First-principles data

Formula; Symmetry; System; Theory; Conduction band minimum below the vacuum level [eV]
monoclinic Ca2ScMoO6; No. 14; (10-1) face, outermost layer O, subsurface O and O, from the bulk band edges; HSE06; 3.3
tetragonal MgHgSn2As4; No. 82; (001) face, outermost layer half a plane of As, subsurface HgSn, from the bulk band edges; r2SCAN+rVV10; 4.9